Calculated properties

| crystal | symmetry | theory | atomic volume [Å³/atom] |
|---|---|---|---|
| Hf₃GeO₈ | I-42m | HISS+SOC | 10.7 |